DFT results

Compound; System; Theory; Remark; Segregation energy relative to a substitutional site in bulk Al₃Sc (negative = favorable segregation) [eV]
substitutional Mn on the Sc sublattice at the Al₃Sc(111)/Si-terminated 3C-SiC(111) coincidence interface; solute on the most compressed Sc site, one per 1.16 nm², 4:13 cell match, 13.9° rotation, SiC strain 4.1% and 4.1%; r2SCAN; "not checked against measurements; an idealized interface, with no sites tried inside the SiC"; -1.41